First-principles data

Calculations on Nb3V (Fm-3m) with DFT-HSE06 yield a density of states within about 0.2 eV of the Fermi level of 1.236 states/eV per atom and a mean Fermi velocity of 5.537 10⁵ m/s.
Calculations on CdZnRbBO3Cl2 (R3) with MACE-MPA-0 (machine-learned potential) yield a transverse speed of sound in a polycrystal of 2.066 km/s and an elastic Debye temperature of 238.4 K.
With DFT (LDA), we obtain for WTi3N2 (Imm2) (remark: doubtful: the average over energy may be far from the value at the Fermi level itself, and can even change the other way) a density of states within about 0.2 eV of the Fermi level of 0.679 states/eV per atom.
Calculations on Ag2CuPd3O6 (P2/m) with SevenNet-0 (machine-learned potential) yield a lowest optical phonon at the zone centre (negative if imaginary) of 61.49 cm⁻¹.
With HISS, we obtain for Al2ZnSe4 (I-42m) a lowest optical phonon at the zone centre (negative if imaginary) of 94.82 cm⁻¹.
Calculations on BaLuO6I (P312) (+3% biaxial strain in the (0001) plane, other dimensions held) with DFT-HSE06 yield a calculated smallest direct gap of 3.993 eV and a mean in-plane stress, positive in tension of 7.157 GPa.
Calculations on L21 Fe2MnGa (Fm-3m) with DFT-r2SCAN (remark: not the ground state) yield a volume of 12.4 Å³ per atom.
With evGW@r2SCAN, we obtain for SnGeO4 (Cmmm) (-1.5% biaxial strain in the (001) plane) a calculated band gap of 3.96 eV.